DFT results

compound & symmetry & system & functional & remark & result \\
\hline
reaction MnI(CO)4(g) → Mn(CO)4(g) + I(g) & - & - & B2GP-PLYP-D3(BJ)//ωB97X-D3(BJ) & not checked against measurements; a ground state's spin is unsure; spin-contaminated & bond dissociation energy at 0 K 3.03 eV \\
hydroxylated wurtzite ZnO(0001), with 5.6 bridging OH per nm² & - & surface Zn atom (bonded to 3 O, and to O of the adsorbate; 1.3 Å below the adsorbate-free surface's top heavy atom) beside intact adsorbed EtOH, coverage 0.92 per nm² & PBEsol ΔSCF on r²SCAN+rVV10 geometries & the slab has an unscreened polarization field; the slab's own field lowers the top's lines by roughly 0.2 eV against the substrate's; its calibration, in a metal, may not carry over; at best metastable, as a reacted form is lower; a bond of the surface opens & core-level Zn 2p3/2 binding energy (from the vacuum level of the adsorbate-free surface, calibrated to one measured line) 1024.48 eV \\
an As dangling bond (backed by two Ga and one As) near the interface of Al2O3 on As-terminated GaAs(001) & - & 1.2 Å into the GaAs from interface 1, the upper As-terminated (001) face of GaAs against Al2O3, total charge +1, reaction: As-H + H in a bond of the channel → bare As + H2 & r2SCAN meta-GGA & one path at one site in one model; a route with other bond changes is lower; the bonds that change differ from those named; only H's modes are counted; not checked against measurements & zero-point correction to the forward barrier (with hydrogen) -0.082 eV; zero-point correction to the forward barrier (with deuterium) -0.058 eV; zero-point correction to the reverse barrier (with hydrogen) -0.128 eV; zero-point correction to the reverse barrier (with deuterium) -0.090 eV; zero-point correction to the reaction energy (with hydrogen) 0.045 eV; zero-point correction to the reaction energy (with deuterium) 0.032 eV \\
aqueous conversion of [Zr(HPO4)(OH)3(H2O)2]⁻ (distorted octahedral, singlet, ligand bound by 1 phosphoryl O, protonated at phosphoryl O) to [Zr(H2PO4)(OH)4(H2O)]⁻ (octahedral, singlet, ligand bound by 1 phosphoryl O, protonated at phosphoryl O ×2) & - & balanced by liquid water; ligand, in any protonation state: phosphate & ωB97M-V/SMD//B3LYP-D4 with no outer waters & not checked against measurements & standard Gibbs energy change at 25 °C 9.3 kJ/mol \\
a-HfO$_2$ with an OH site density of 6.7 sites/nm² & - & HfCl4 adsorbed on a full inhibitor layer of methanesulfonic acid (bound by MeSO3H + OH* → CH3SO3* + H2O; 4.2 per nm²), less one molecule per cell,, lateral cell area 1.19 nm², under 10 Pa of gas & transition-state theory on rev-vdW-DF2//r²SCAN+rVV10 & not checked against measurements; one patch of a glass that a learned potential made; the reference layer relaxed to a lower form; with estimated vibrations & log10 of the equilibrium fractional coverage by the intact molecule, ignoring reactions (250 °C) -4.7 \\
a-InGaO (In:Ga = 1:5) & - & O atom (bonded to 3 Ga; 3.75 Å from the defect) at interstitial H (charge -1; as H on metal; nearest metals Ga at 1.5 Å, Ga at 2.5 Å, In at 2.5 Å, Ga at 3.0 Å and Ga at 3.2 Å) & LAK on r²SCAN geometries & such values missed their lab check; a learned potential made the glass; usually not the lowest form at this charge; includes a lasting rearrangement of the glass; the sign means little, as η is near 1 & quadrupole coupling C_Q of ¹⁷O -3.60 MHz \\
a-SiO$_2$ with an OH site density of 4.1 sites/nm² & - & reaction C4H11O3Si* + H* → Si(nBu)(OH)3 at a full inhibitor layer of butyltrihydroxysilane (bound by Si(nBu)(OH)3 + H* → SiC4H11O2* + H2O; 2.8 per nm²), 1.45 nm² supercell & r²SCAN+rVV10 & one patch of a glass that a learned potential made; the saddle covers only part of the step; the slab has a lower form & Bader charge of the reacting Si atom at the transition state 3.34 e; Bader charge of the reacting H atom at the transition state 0.61 e \\
underdense amorphous InGaZnO$_4$ of density 5.24 g/cm³ & - & O atom (bonded to 1 Ga and 2 Zn; 3.37 Å from the defect) at interstitial H (charge -1; as a hydroxyl; nearest metals Ga at 2.5 Å, Ga at 2.7 Å, In at 2.7 Å, Ga at 3.3 Å and Zn at 3.3 Å) & HSE06 on r²SCAN geometries & such values missed their lab check; a learned potential made the glass; metals trap two of the electrons, and in HSE06 such forms are almost never as stable as charge +1; includes a lasting rearrangement of the glass & quadrupole coupling C_Q of ¹⁷O 5.35 MHz \\
wurtzite gallium nitride & - & nickel interstitial (Ni$_{i}$), charge +1, spin 1/2, about Cs symmetry, nucleus: Ni with 3 N at 1.92 to 1.98 Å and 6 Ga at 2.31 to 2.46 Å, part of the defect and with the most spin & PBEsol on HSE06 geometries & transition-metal guests' couplings missed their lab check; the orbital term is left out, and may be large & axial ⁶¹Ni hyperfine coupling b (A∥ = a + 2b) 65.0 MHz \\
aqueous conversion of [NbO(H3SiO4)(OH)2(H2O)2] (distorted octahedral, singlet, ligand bound by 1 O, protonated at O ×3) to [NbO(H3SiO4)(OH)2(H2O)] (trigonal bipyramidal, singlet, ligand bound by 1 O, protonated at O ×3) & - & balanced by liquid water; ligand, in any protonation state: silicate & LC-ωPBE-D3(BJ)/SMD//B3LYP-D4 with no outer waters & not checked against measurements & standard Gibbs energy change at 25 °C 2.0 kJ/mol \\
H-passivated Ge(100)-2×1 surface made up of H–Ge–Ge–H dimers & - & gain peak (mostly the C-H stretch of CH3 bonded to N; the lower in wavenumber of 2 such) in the infrared difference spectrum (after less before, reacting groups only, field normal to the surface, 20 cm-1 line width) of the step Ge-H* + SiMe3(NMe2) → Ge-NMe2* + SiHMe3, cell area 1.3 nm² & r²SCAN+rVV10 & the product may have lower forms & harmonic wavenumber 2929 cm-1 \\
reaction MoN* → Mo* + N* on Mo/N-terminated β-Mo2N(001) & - & - & r²SCAN+rVV10//rev-vdW-DF2 & the same calculation in rev-vdW-DF2 missed its lab check; the saddle has no imaginary mode on a rigid slab; the barrier may be too low, as DFT didn't follow the whole path & activation barrier from the adsorbed reactant 1.03 eV \\
RuSi (ruthenium monosilicide) & Pm-3m & randomly distributed Ru vacancies, 6.1 defects per 100 lattice sites, i.e. 12% of the Ru sublattice & r²SCAN on PBEsol geometries & - & rough share of the projected density of states at the Fermi level (on Si) 17 %; rough share of the projected density of states at the Fermi level (on Ru) 83 % \\
a-InGaO (In:Ga = 3:1) & - & In atom (bonded to 6 O at 2.06 to 2.28 Å), sample 2, generated by quenching, no defect introduced & HSE06 on r²SCAN geometries & such values missed their lab check, which had only other elements; a learned potential made the glass; the sign means little, as η is near 1 & quadrupole coupling C_Q of ¹¹⁵In -234 MHz \\
TiC (titanium carbide) & Fm-3m & Co impurity, chemical-potential range limited by precipitation of the pure elements or by vacancies forming spontaneously, without other compounds as competing phases & optB86b-vdW on r²SCAN geometries & not checked against measurements & equilibrium activation energy of diffusion as an interstitial, from its most stable site (Ti-rich) 3.32 eV; equilibrium activation energy of diffusion as an interstitial, from its most stable site (C-rich) 4.18 eV \\
rutile GeO2 & P42/mnm & interstitial P & DD-RSH-CAM & a lower state may be missing; a further charge may be stable; this method missed its lab check & highest stable charge 5 e \\
OH⁻-induced splitting of SiF$_3$-OSi(OH)$_3$ (SiO$_2$ model cluster) at its Si–O bond under aqueous conditions & - & associative attack at 1 molar etchant, with 3 more water molecules included explicitly & LC-ωPBE-D3(BJ)/SMD//B3LYP-D4 & this method missed its lab check & Gibbs energy barrier at 25 °C (largest rise from the reactants or any minimum reached first) 64.9 kJ/mol; log10 of the Eyring rate per bond in s⁻¹ (25 °C, 1 mol/L of etchant) 1.4 \\
the gas-phase reaction BiMe2(OH) → BiMe2 + OH & - & - & a collision-limit estimate on ωB97M(2)//PBE0-D3(BJ) & not checked against measurements & log10 of an upper bound on the high-pressure rate constant in s⁻¹ (200 °C) -16.8; log10 of an upper bound on the high-pressure rate constant in s⁻¹ (300 °C) -10.9; log10 of an upper bound on the high-pressure rate constant in s⁻¹ (400 °C) -6.7 \\
V_N near the Si$_4$O$_5$N$_2$/Si(001) interface & - & 4.1 Å into the amorphous Si$_4$O$_5$N$_2$ from interface 1, site bonded to 3 Si, E$_F$ at the VBM of Si, vs. N$_2$ molecules & r2SCAN meta-GGA & one site in one model; not checked against measurements & formation energy (charge 0) 4.88 eV \\
NiAl(110) slab with one Ir atom substituted at the Al site 2.1 Å below its Al/Ni-terminated surface & - & - & r²SCAN+rVV10 on rescaled rev-vdW-DF2 geometries & the same calculation in rev-vdW-DF2 missed its lab check on pure metals & substitution energy (Ir taken from solid Ir, Al returned to solid Al) 1.48 eV; segregation energy (from the like site 4.2 Å deep, negative if this site is favored) -0.04 eV \\
Cl-passivated 2×1 Si(100) surface with each dimer atom capped by a single Cl & - & one impact of a neutral 15 eV Ar atom, incident along the normal, aimed at a point 0.1 Å from the highest Si atom, on a line that passes 0.75 Å from Cl 1.9 Å above the top and 0.10 Å from Si at the top, slab at 0 K & PBEsol on r²SCAN geometries & not checked against measurements; one trajectory, not a mean & lasting energy change (of the relaxed slab and whatever left it, at rest, over the untouched slab and the free projectile) 3.90 eV \\
elementary step CHCH(CH)O* + * → CHCH(C)O* + H* on Ir(211) & - & - & harmonic transition-state theory on rev-vdW-DF2 & this method missed its lab check on barriers & log10 of the forward rate constant in s⁻¹ (200 °C) 6.7; log10 of the forward rate constant in s⁻¹ (300 °C) 7.9; log10 of the forward rate constant in s⁻¹ (400 °C) 8.7; log10 of the backward rate constant in s⁻¹ (300 °C, per site at unit coverages) 6.1 \\
bare W(110) versus amorphous SiO2 with 4.1 OH per nm² & - & initial uptake of AlCl3 after the inhibitor (dimethylamino)trimethylsilane (100 Pa; a layer with a one-molecule gap in each cell wherever it stays), precursor at 10 Pa & transition-state theory on optB88-vdW//r²SCAN+rVV10 (no better than guessing on published processes) & r2SCAN+rVV10 missed its lab check on sticking probabilities; first steps on ideal surfaces, not a film's selectivity; one patch of a glass that a learned potential made; the reference surface relaxed to a lower form; the slab has a lower form; this approach missed its lab check on selectivity; uptake on SiO2 may be too high; uptake on W(110) may be too high & log10 of the uptake rate on W(110) over that on SiO2 (150 °C) 0.0; log10 of the uptake rate on W(110) over that on SiO2 (250 °C) 0.0 \\
the reaction CNH* → CN* + H* on N/Ti-terminated TiN(100) & - & - & harmonic transition-state theory on r²SCAN+rVV10//rev-vdW-DF2 & the same calculation in rev-vdW-DF2 missed its lab check on barriers & log10 of the forward rate constant in s⁻¹ (200 °C) 8.7; log10 of the forward rate constant in s⁻¹ (300 °C) 9.8; log10 of the forward rate constant in s⁻¹ (400 °C) 10.7; log10 of the backward rate constant in s⁻¹ (300 °C, per site at unit coverages) 3.3 \\
adsorbate-free Pt(111) & - & one impact of a neutral 4 eV Xe atom, angle to normal: 45°, impact parameters: 1.30 Å and 0.93 Å (two top-layer Pt atoms), slab temperature: 0 K, depth origin: topmost host atom, positive downward & r²SCAN molecular dynamics & one trajectory, not a mean & kinetic energy of the slab (at 1.3 fs) 0.00 eV; kinetic energy of the slab (at 27.2 fs) 0.00 eV; kinetic energy of the slab (at 53.7 fs) 0.00 eV; kinetic energy of the slab (at 80.1 fs) 0.00 eV; kinetic energy of the slab (at 107.1 fs) 0.01 eV; kinetic energy of the slab (at 136.2 fs) 0.10 eV \\
a-InGaO (In:Ga = 1:2) & - & Ga atom (bonded to 4 O at 1.80 to 1.93 Å), sample 2, generated by quenching, no defect introduced & r2SCAN meta-GGA & such values missed their lab check; a learned potential made the glass & quadrupole coupling C_Q of ⁷¹Ga 23.8 MHz; field-gradient asymmetry η 0.48 \\
bare Mo(110) versus bare amorphous Al2O3 & - & initial uptake of MoCl5 with no inhibitor, precursor at 10 Pa & transition-state theory on rev-vdW-DF2//r²SCAN+rVV10 (no better than guessing on published processes) & this method missed its lab check on sticking probabilities; first steps on ideal surfaces, not a film's selectivity; one patch of a glass that a learned potential made; this approach missed its lab check on selectivity; uptake on Mo(110) may be too high; uptake on bare Al2O3 may be too high & log10 of the uptake rate on Mo(110) over that on bare Al2O3 (250 °C) 0.0; log10 of the uptake rate on Mo(110) over that on bare Al2O3 (400 °C) 0.0 \\
amorphous Ga-Zn oxide (Ga:Zn = 1:5) & - & Ga atom (neighbours O at 1.84, 1.85 and 1.88 Å; nearest metal Zn at 2.83 Å; 1.7 Å from the defect) with the most spin in its sphere at an O vacancy holding one H (charge 0; as H on metal; the missing O was bonded to 1 Ga and 3 Zn; nearest metals Ga at 1.7 Å, Zn at 2.0 Å, Zn at 2.0 Å, Zn at 2.2 Å and Zn at 3.1 Å) & HSE06 on r²SCAN geometries & a learned potential made the glass; this form is never the stable one in HSE06 & net s spin on the atom (in its PAW sphere) 0.085 electrons; net p spin on the atom (in its PAW sphere) 0.102 electrons; net d spin on the atom (in its PAW sphere) 0.013 electrons \\
the reaction POF3* → PF3* + O* on Mo(110) & - & - & optB88-vdW//rev-vdW-DF2 & not checked against measurements & reaction energy (each species adsorbed separately) -1.28 eV \\
stack of monoclinic ZrO2(010) between TiN(001) electrodes & - & interface #2 & LAK & one small model of the interface; the same calculation in HSE06 failed its lab check on electron barriers & hole barrier from the Fermi level to the oxide's VBM 3.91 eV \\
bare Ru(0001) & - & phenylphosphonic acid adsorbed, 1.01 nm² cell & transition-state theory on rev-vdW-DF2//r²SCAN+rVV10 & this method missed its lab check on desorption & Arrhenius activation energy of molecular desorption (250 °C) 3.34 eV; log10 of the rate constant of molecular desorption in s⁻¹ (150 °C) -20.4; log10 of the rate constant of molecular desorption in s⁻¹ (250 °C) -12.7; log10 of the rate constant of molecular desorption in s⁻¹ (350 °C) -7.6; log10 of the rate constant of molecular desorption in s⁻¹ (450 °C) -3.9 \\
Si dangling bond (backed by three Si) near the interface of HfO2/SiO2 on Si(001) (model 2) & - & 0.6 Å into the Si from interface 1, the upper (001) face of Si against SiO2, total charge 0, reaction: Si• + H2 → Si-H + H & HISS + transition-state theory with a kT/h prefactor & one path at one site in one model; the same calculation in HSE06 missed its lab check & log10 of the zero-point-corrected forward rate per second (at 125 °C) 0.4; log10 of the zero-point-corrected forward rate per second (at 400 °C) 5.7 \\